DFT results

[r2SCAN+D4] Li3Bi(C6H4O3N)4·4H2O [P1]: formation energy = -0.50 eV per atom
[r2SCAN+rVV10] MgGaP12ON21 [P21/m]: mass per unit volume = 3.54 g/cm3, energy relative to the most stable decomposition products = 4 meV per atom, cohesive energy per atom = 4.87 eV per atom
[r2SCAN+rVV10] Zr5Mo11TcSbO48 [Cm]: compression modulus = 38 GPa
[r2SCAN] double perovskite Sr2NdBiO6 (remark: 4f moments left out): net magnetization = 0.00 μB per atom